According to r2SCAN, Ag₁₆Hg₇RhGe₈S₃₂ (#1) has a max. atomic moment of 1.56 μB, a magnetic polarization J of 0.00 T and a magnetic energy difference ΔE = E_other − EFM (lowest-energy other order) of -2 meV per magnetic atom.